Simulation summary

ruthenium at the Σ5 (310)[001] symmetric tilt grain boundary in bcc tungsten, substituting on the most compressed W site, one solute atom per 0.79 nm² by r2SCAN (remark: this method missed its lab check) -> solute binding energy relative to a substitutional site in bulk W, negative if bound -0.16 eV
Mo-segregated W(001)/TiN(001) coincidence interface, one solute atom per 0.80 nm², matched at 8:9 surface cells, rotated by 45°, TiN strained by -0.2% and -0.2% by PBEsol (remark: not checked against measurements; an idealized interface, with no sites tried inside the TiN) -> segregation energy at the preferred site with respect to the substitutional position in bulk W (negative = exothermic) -0.36 eV